monoclinic Co<sub>4</sub>Fe [C2/m, No. 12], (001) facet, 15.8 Å slab | GGA-PBEsol | vacuum work function: 4.66 eV